{"compound": "AlPS3Se", "space_group": "P1", "system": "Co substituting for Al, 1 in 6", "method": "OFR2", "remark": "doubtful: it includes the strain energy of another functional's geometry", "energy of substitution [eV]": 2.6}
{"compound": "Ti₂TaSn", "space_group": "P4/mmm", "method": "DFT-PBEsol", "electronic density of states near the Fermi level (within about 0.2 eV) [states/eV per atom]": 0.713, "mean Fermi speed [10⁵ m/s]": 3.523}
{"compound": "D022 TaAl₃", "system": "substitutional Ni on the Ta site (Ni_Ta), site fraction 1/9", "method": "r2SCAN+rVV10", "electronic density of states near the Fermi level (within about 0.4 eV) [states/eV per atom]": 0.197}
{"compound": "W₂MoN₃", "space_group": "P6̄m2", "system": "substitutional C on the N site (C_N) (next to 6 W), site fraction 1/12", "method": "MS2", "electronic density of states near the Fermi level (within about 0.4 eV) [states/eV per atom]": 0.484}
{"compound": "HfPt₄S₂Se₈", "space_group": "P3̄m1", "system": "neutral Li interstitial defect (Liᵢ), relative to the pure elements, supercell of 45 atoms", "method": "rVV10", "ΔEf [eV]": -1.5}
{"compound": "ZnTa₂O₆", "space_group": "P4₂/mnm", "method": "DFT-r2SCAN", "lattice constant a [Å]": 4.746, "cell parameter along the c axis [Å]": 9.209}
{"compound": "GaAl₂P₃", "space_group": "P3m1", "system": "neutral P monovacancy (V_P) (next to 4 Al), periodic cell with 24 atoms", "method": "PBEsol+D3", "remark": "doubtful: the moment doesn't fit the electron count, so bands are partly filled on this k-mesh", "cell spin magnetic moment [Bohr magnetons]": 0.777, "largest atomic spin magnetic moment [Bohr magnetons]": 0.148}
{"compound": "SnPt₃Se₈", "space_group": "P3̄m1", "system": "substitutional As on the Se site (As_Se) (site 1 of 4), site fraction 1/32", "method": "optB88-vdW", "electronic density of states near the Fermi level (within about 0.4 eV) [states/eV per atom]": 0.173}
{"compound": "In₅GaAs₆", "space_group": "P3m1", "system": "substitutional P on the As site (P_As) (site 6 of 6), site fraction 1/18", "method": "SevenNet-0 (machine-learned potential)", "energy of substitution [eV]": 0.0}
{"compound": "Sc2Te3", "space_group": "R-3", "system": "(11-20) surface, 7.0 Å film", "method": "r2SCAN+SOC", "remark": "doubtful: it includes the strain energy of another functional's geometry", "surface formation energy [J m⁻²]": 0.5}
{"compound": "TiTeSe₄O₁₂", "space_group": "P1̄", "method": "DFT-r2SCAN", "onset of the high-absorption region (α ≥ 10/μm) [eV]": 3.299, "R at 589 nm [%]": 17.10, "refractive index at 589 nm": 2.410, "absorption index k at 589 nm": 0.008, "refractive index at 193 nm": 1.950, "absorption index k at 193 nm": 1.248}
{"compound": "PdNi5", "space_group": "P-62m", "method": "DFT-r2SCAN", "electronic density of states near the Fermi level (within about 0.2 eV) [states/eV per atom]": 1.523, "spin polarization around the Fermi energy [%]": -82.60, "largest atomic spin magnetic moment [Bohr magnetons]": 0.768}